Compound; Case; Theory; Remark; Result
reaction Ru(dmpd)2* + O* → Ru(dmpd)* + CH3C(CH2)CHC(CH2)(CH3)O* on Ru(10-15); dmpd: 2,4-dimethylpentadienyl; harmonic transition-state theory on r2SCAN+rVV10//rev-vdW-DF2; "the same calculation in rev-vdW-DF2 missed its lab check on barriers; a much lower path may exist; only an estimate, as no saddle converged"; "log10 of the forward rate constant in s⁻¹ (200 °C, per site at unit coverages) -16.8; log10 of the forward rate constant in s⁻¹ (300 °C, per site at unit coverages) -11.2; log10 of the forward rate constant in s⁻¹ (400 °C, per site at unit coverages) -7.4; log10 of the backward rate constant in s⁻¹ (300 °C, per site at unit coverages) -14.9"
decomposition of surface-bound MoO2 to surface-bound MoO and oxygen adatom on Mo(321); -; harmonic transition-state theory on rev-vdW-DF2; this method missed its lab check on barriers; "log10 of the forward rate constant in s⁻¹ (200 °C) 3.1; log10 of the forward rate constant in s⁻¹ (300 °C) 4.9; log10 of the forward rate constant in s⁻¹ (400 °C) 6.2; log10 of the backward rate constant in s⁻¹ (300 °C, per site at unit coverages) 5.7"